DFT results

Calculations on Ca1 F12 Nb2 (No. 5) with r2SCAN+rVV10 and r2SCAN yield a stiffness coefficient c46 of -3.7 GPa.
Calculations on Na1 Nb1 O2 (No. 194) (temperature: 600 K) with r²SCAN yield a v_median of heat carriers along the axis of largest κ of 3.3 km/s and a κ-weighted median phonon lifetime for transport along the most conductive direction of 3.9 ps.